Calculated properties

- rhombohedral K<sub>4</sub>BeAs<sub>2</sub> in R-3m: r2SCAN+rVV10 net spin moment 0.00 Bohr magnetons per atom
- rhombohedral gallium(III) sulfide (Ga<sub>2</sub>S<sub>3</sub>) in R3m: rev-vdW-DF2 net spin moment 0.00 Bohr magnetons per atom
- Se2S6 in Fddd: r2SCAN+rVV10 net spin moment 0.00 Bohr magnetons per atom
- monoclinic Ta<sub>6</sub>V<sub>8</sub>Ge<sub>3</sub>C<sub>10</sub>As<sub>3</sub> in Pm: DFT (r2SCAN) (remark: the magnetic order is undecided) net spin moment 0.03 Bohr magnetons per atom
- tetragonal Ca<sub>4</sub>MgSe<sub>5</sub> in I4/m: r2SCAN+rVV10 net spin moment 0.00 Bohr magnetons per atom
- tetragonal SrHfAsN in P4/nmm: DFT (r2SCAN) net spin moment 0.00 Bohr magnetons per atom
- rhombohedral ScAsO<sub>3</sub> in R-3: DFT (r2SCAN) net spin moment 0.00 Bohr magnetons per atom
- tetragonal TiGeVO<sub>6</sub> in P4<sub>2</sub>nm: r2SCAN+U net spin moment 0.00 Bohr magnetons per atom